DFT results

According to r²SCAN+rVV10, a surface Si atom (bonded to 4 O, and to N of the adsorbate; 1.5 Å below the adsorbate-free surface's top heavy atom) beside intact adsorbed HNMe2 on amorphous SiO2 after drying, with 1.4 free OH/nm² and exposed, strained Si centers (surface coverage 0.69 nm⁻²) (remark: one small patch, and a learned potential made the glass; the surface is metastable, as it has a lower form) has a shortest bond length Si-O of 1.69 Å, a longest bond length Si-O of 1.74 Å and a bond length Si-N (to the adsorbate) of 1.90 Å.